Formula, Symmetry, Functional, G [GPa], Young's modulus [GPa], Poisson's ratio ν, Density [g/cm^3], Bulk modulus (K) [GPa], Universal anisotropy index (5G_V/GR + KV/KR − 6), measured
C16H8Cl2N2O2S2, "P-1, #2", r2SCAN+rVV10, 8.9, 22.8, 0.28, 1.83, 14.4, 9.3, -
Ca3Al2Sn4, C2/m, DFT (r2SCAN), 21.5, 55.5, 0.29, 4.43, 42.9, 1.2, -
Sc3GaN, Pm-3m, DFT (r2SCAN), 94.9, 225, 0.18, 4.35, 119, 0.02, -
Ti3NiPt2GaAl2, "Amm2, #38", DFT (r2SCAN), 69.8, 184, 0.32, 8.83, 165, 1.3, -
HfZr3Sb4, R3, DFT (r2SCAN), 61.3, 155, 0.27, 8.61, 112, 0.24, -
RbCrUO6(OH)·H2O, "P21/c, #14", DFT (r2SCAN), 10.4, 26.4, 0.27, 4.14, 17.8, 2.4, -
Te2SeO7, "Pmn21, #31", r2SCAN+rVV10, 20.4, 51.2, 0.26, 4.92, 34.3, 0.76, density 4.85 g/cm³ (X-ray diffraction)
Zn2GaAl4, "R-3m, #166", DFT (r2SCAN), 27.8, 75.2, 0.35, 4.66, 85.9, 0.31, -